Simulation summary

| Crystal | Space group | Case | Method | Remark | Formation energy relative to that of C's most stable site (extreme Al-rich limit, where a native defect costs no energy) [eV] | Formation energy relative to that of C's most stable site (extreme Sc-rich limit, where a native defect costs no energy) [eV] | Formation energy relative to that of C's most stable site (chemical potentials midway between their two extremes) [eV] |
|---|---|---|---|---|---|---|---|
| scandium trialuminide (Al3Sc) | Pm-3m | complex of a carbon interstitial defect and a scandium vacancy | r2SCAN meta-GGA | not checked against measurements; probably only metastable against splitting into two defects | 0.19 | 2.78 | 1.48 |